According to HSE06, the Rh_Si defect in 3C-SiC [No. 216] (3C polytype, charge -1, spin 1, about Cs symmetry, nucleus: C with 4 Si at 1.88 to 1.90 Å, 4.76 Å from the atom with the most spin, mean of 4 alike, the higher in isotropic coupling's size of 2 such) (remark: the ground state is unsure) has an isotropic ¹³C hyperfine coupling constant of 7.08 MHz, an axial component b of the carbon-13 hyperfine tensor (A∥ = a + 2b) of 0.45 MHz, a Voronoi spin population of the atom of 0.009 electrons, a l = 0 projected spin population in the atom's PAW sphere of 0.002 electrons and a site-projected net spin of p character (PAW sphere) of 0.004 electrons.
According to DD-PBE0 on HSE06 geometries, Mg on C's site next to a vacancy of C in C [Fd-3m] (charge +1, spin 3/2, about C2h symmetry, nucleus: C with 4 C at 1.53 to 1.55 Å, 2.4 Å from the atom with the most spin, mean of 2 alike) (remark: a state with opposed spins is lower; the ground state is unsure) has an isotropic ¹³C hyperfine coupling constant of 8.07 MHz, an axial component b of the carbon-13 hyperfine tensor (A∥ = a + 2b) of 1.60 MHz and a Voronoi spin population of the atom of 0.034 electrons.